First-principles data

When C15 NbCo₂ is calculated with PBEsol (remark: doubtful: two programs disagree under PBEsol), the R(589 nm) is 54.97 %, the extinction coefficient k at 589 nm is 3.241 and the extinction coefficient k at 193 nm is 2.398. When Cu₄SnSiSe₂Te₄ [Cm] is calculated with PBEsol, the R(589 nm) is 35.78 %, the refractive index at a wavelength of 589 nm is 3.409, the extinction coefficient k at 589 nm is 1.339, the refractive index at a wavelength of 193 nm is 1.693 and the extinction coefficient k at 193 nm is 2.312. When InSiO₃ [P-31m] is calculated with HSE06+BSE, the R(589 nm) is 11.16 % and the refractive index at a wavelength of 589 nm is 2.003. We ran HSE06+BSE on pyrochlore Lu₂Sn₂O₇ and found that its R(589 nm) is 12.56 % and its refractive index at a wavelength of 589 nm is 2.098. We ran PBEsol on FeRu₃Al₁₂ [Amm2] and found that its R(589 nm) is 47.55 %, its refractive index at a wavelength of 589 nm is 4.714, its extinction coefficient k at 589 nm is 1.817, its refractive index at a wavelength of 193 nm is 1.195 and its extinction coefficient k at 193 nm is 2.616. We ran PBEsol on BaInBi₄ [F-43m] and found that its R(589 nm) is 68.23 %, its refractive index at a wavelength of 589 nm is 2.289, its extinction coefficient k at 589 nm is 4.243, its refractive index at a wavelength of 193 nm is 0.599 and its extinction coefficient k at 193 nm is 1.885. We ran PBEsol on MgAs₂P₂ [P2₁/c] and found that its R(589 nm) is 39.45 %, its refractive index at a wavelength of 589 nm is 4.178, its extinction coefficient k at 589 nm is 0.890, its refractive index at a wavelength of 193 nm is 1.440 and its extinction coefficient k at 193 nm is 2.663. We ran r2SCAN on Hf₂AuSi₂ [P4/mbm] and found that its R(589 nm) is 50.30 %, its refractive index at a wavelength of 589 nm is 3.791, its extinction coefficient k at 589 nm is 2.749, its refractive index at a wavelength of 193 nm is 1.935 and its extinction coefficient k at 193 nm is 2.428. When Cr₃Ni₃C₂N₂ [Cm] is calculated with PBEsol, the R(589 nm) is 57.07 %, the refractive index at a wavelength of 589 nm is 3.659, the extinction coefficient k at 589 nm is 3.519, the refractive index at a wavelength of 193 nm is 1.780 and the extinction coefficient k at 193 nm is 2.078. When HfAl₂Ga [F222] is calculated with PBEsol, the R(589 nm) is 52.78 %, the refractive index at a wavelength of 589 nm is 5.275, the refractive index at a wavelength of 193 nm is 0.923 and the extinction coefficient k at 193 nm is 2.820. We ran PBEsol on Be₃CuSe₂Te₂ [C2] and found that its R(589 nm) is 15.92 %, its refractive index at a wavelength of 589 nm is 2.278, its extinction coefficient k at 589 nm is 0.303, its refractive index at a wavelength of 193 nm is 2.216 and its extinction coefficient k at 193 nm is 2.518. When Sc₃PdPt₂Sn₃ [P-62m] is calculated with MS2, the R(589 nm) is 54.00 %, the refractive index at a wavelength of 589 nm is 4.078, the extinction coefficient k at 589 nm is 3.110, the refractive index at a wavelength of 193 nm is 1.505 and the extinction coefficient k at 193 nm is 2.321. When ZrTiN₂H₂ [P4mm] is calculated with MS0, the R(589 nm) is 32.09 %, the refractive index at a wavelength of 589 nm is 3.536, the extinction coefficient k at 589 nm is 0.504, the refractive index at a wavelength of 193 nm is 2.606 and the extinction coefficient k at 193 nm is 1.389. We ran TPSS on VInO₃ [R3c] and found that its R(589 nm) is 19.08 %, its refractive index at a wavelength of 589 nm is 2.502, its extinction coefficient k at 589 nm is 0.322, its refractive index at a wavelength of 193 nm is 2.060 and its extinction coefficient k at 193 nm is 1.423. When LiZn₇Ag₆ [Amm2] is calculated with r2SCAN, the R(589 nm) is 77.22 %, the refractive index at a wavelength of 589 nm is 0.907, the extinction coefficient k at 589 nm is 3.506, the refractive index at a wavelength of 193 nm is 0.750 and the extinction coefficient k at 193 nm is 1.514. We ran PBEsol on Ag4SnSiS2Te4 [Cm] and found that its R(589 nm) is 34.40 %, its refractive index at a wavelength of 589 nm is 3.523, its extinction coefficient k at 589 nm is 1.012, its refractive index at a wavelength of 193 nm is 1.591 and its extinction coefficient k at 193 nm is 1.849. When Sn [P4₃2₁2] is calculated with PBEsol, the R(589 nm) is 68.13 %, the refractive index at a wavelength of 589 nm is 4.007, the extinction coefficient k at 589 nm is 5.022, the refractive index at a wavelength of 193 nm is 0.439 and the extinction coefficient k at 193 nm is 2.078. When Sn (I41/amd) is measured, the refractive index is 1.48 (at 589 nm, reflected light polarization). We ran r2SCAN on SnGe2Si3C2 [Pm] and found that its R(589 nm) is 39.12 %, its refractive index at a wavelength of 589 nm is 3.841, its extinction coefficient k at 589 nm is 1.343, its refractive index at a wavelength of 193 nm is 1.380 and its extinction coefficient k at 193 nm is 2.709. When Zr₃Ni₂PdAl₃ [P-62m] is calculated with TM, the R(589 nm) is 59.75 %, the refractive index at a wavelength of 589 nm is 3.592, the extinction coefficient k at 589 nm is 3.823, the refractive index at a wavelength of 193 nm is 1.610 and the extinction coefficient k at 193 nm is 1.854. When Mn₂Co₂Ni₅ [C2/m] is calculated with PBEsol, the R(589 nm) is 68.00 %, the refractive index at a wavelength of 589 nm is 3.086, the refractive index at a wavelength of 193 nm is 1.053 and the extinction coefficient k at 193 nm is 1.771. When FeCd₆ [Cmcm] is calculated with mBEEF, the R(589 nm) is 70.07 %, the refractive index at a wavelength of 589 nm is 2.922, the extinction coefficient k at 589 nm is 4.866, the refractive index at a wavelength of 193 nm is 0.358 and the extinction coefficient k at 193 nm is 1.628. When cubic perovskite BaNbO₃ [Pm-3m] is calculated with r2SCAN, the R(589 nm) is 36.15 %, the refractive index at a wavelength of 589 nm is 0.292, the extinction coefficient k at 589 nm is 0.402, the refractive index at a wavelength of 193 nm is 1.211 and the extinction coefficient k at 193 nm is 0.916. When a Sb_Se center in TiSn₃S₆Se₂ [R-3m] (1/4 substitution) is calculated with PBEsol, the R(589 nm) is 34.64 %, the refractive index at a wavelength of 589 nm is 3.042, the extinction coefficient k at 589 nm is 1.510, the refractive index at a wavelength of 193 nm is 1.547 and the extinction coefficient k at 193 nm is 2.202. When Rh₃NiAl₄ [P4/mmm] is calculated with PBEsol, the R(589 nm) is 48.12 %, the refractive index at a wavelength of 589 nm is 2.489, the extinction coefficient k at 589 nm is 2.649, the refractive index at a wavelength of 193 nm is 2.194 and the extinction coefficient k at 193 nm is 1.759.